| Crystal | System | Functional | Remark | Result |
|---|---|---|---|---|
| hydroxylated m-HfO2(-111) with terminal and bridging OH coverages of 2.3 and 2.3 nm⁻² | Cl atom (in Cl4Ta; bonded to Ta; one of 2 alike) of the adsorbed product of the step O-H* + TaCl5 → O-TaCl4* + HCl, adsorption density 0.76 nm⁻² | PBEsol ΔSCF on r2SCAN+rVV10 geometries | not checked against measurements; the product may have lower forms | Cl 2p3/2 core-electron binding-energy shift relative to molecular TaCl5 in the gas phase, Cl bound to Ta, mean over 5 atoms -2.31 eV |
| AlN(10-10) (clean surface) | Cl atom (bonded to Cl, and to Al of the surface) of intact adsorbed Cl2, adsorption density 1.08 nm⁻² | HSE06 ΔSCF on r2SCAN+rVV10 geometries | not checked against measurements; at best metastable, as a reacted form is lower; less sure, as electrons probably drifted into a level that the hole pulls down | Cl 2p3/2 core-level shift (CLS) from Cl bonded to Cl in the free Cl2 molecule -2.78 eV |